Simulation summary

formula	symmetry	method	reflectance (450 nm) [%]	reflectance (550 nm) [%]	reflectance (633 nm) [%]	reflectance (650 nm) [%]
IrO2F	Cc	DFT-r2SCAN	26	36	38	40
Mo2NbW	P4/mmm	DFT-r2SCAN	58	54	58	60
Ir5RhTi2	Amm2	DFT-r2SCAN	66	61	58	58
As2Ni2Y	P4/nmm	DFT-r2SCAN	49	51	47	47
AuPd9Zr2	P4/mmm	DFT-r2SCAN	60	64	60	59
Ir4Rh	I4/m	DFT-r2SCAN	77	75	76	76
CS3Sc8Te3	R-3m	DFT-r2SCAN	31	32	38	40
Ba6Mg5Ag	Cmmm	DFT-r2SCAN	50	50	43	42